bare Ge(100), with buckled dimers (p(2×2)), reaction Zr(NMe2)4 → Zr(NMe2)3* + NMe2* (dissociative adsorption), 1.28 nm² cell / r²SCAN+rVV10 / change in the pre-reaction adsorption energy on including ZPE: 0.06 eV / ZPE(product) − ZPE(separated reactants): 0.04 eV
Si0.75Ge0.25(001)-(2×1):H, with the reaction site excluded from the H coverage, reaction Ge2H6(g) → GeH3* + GeH3* (dissociative adsorption) at the two atoms of one dimer (bare Si and bare Si), 2.41 nm² cell / r²SCAN+rVV10 (remark: one random arrangement of the alloy) / change in the pre-reaction adsorption energy on including ZPE: 0.01 eV